DFT results

* orthorhombic Cu5NiGe2 in Pbam: r2SCAN width of hyperbolic range 0.00 eV, mean interband ε2 from 800 to 2500 nm 34
* tetragonal AlZn3Ag4Sr2 in P-4m2: r2SCAN width of hyperbolic range 0.00 eV, mean interband ε2 from 800 to 2500 nm 46
* tetragonal BiGa2Ag2 in I4/mmm: r2SCAN width of hyperbolic range 0.00 eV, mean interband ε2 from 800 to 2500 nm 40
* Ca2Zn3Al in Fmmm: r2SCAN width of hyperbolic range 0.00 eV, mean interband ε2 from 800 to 2500 nm 31
* ScMg3Ni4 in P4/mmm: r2SCAN width of hyperbolic range 0.00 eV, mean interband ε2 from 800 to 2500 nm 30
* tetragonal SnBa4P in P4/mmm: r2SCAN width of hyperbolic range 0.00 eV, mean interband ε2 from 800 to 2500 nm 5.4
* tetragonal Sn3Pd4 in I4/mmm: r2SCAN width of hyperbolic range 0.00 eV, mean interband ε2 from 800 to 2500 nm 41
* monoclinic Pd7Mg3Si4 in C2/m: r2SCAN width of hyperbolic range 0.00 eV, mean interband ε2 from 800 to 2500 nm 42
* hexagonal Sn6Ag4Ba in P-6m2: r2SCAN width of hyperbolic range 0.00 eV, mean interband ε2 from 800 to 2500 nm 74
* tetragonal CuPt5Mg4 in P4/mmm: r2SCAN width of hyperbolic range 0.00 eV, mean interband ε2 from 800 to 2500 nm 21
* hexagonal InCuSc in P-62m: r2SCAN width of hyperbolic range 0.27 eV, mean interband ε2 from 800 to 2500 nm 36
* orthorhombic InMg2Sc in Amm2: r2SCAN width of hyperbolic range 0.00 eV, mean interband ε2 from 800 to 2500 nm 36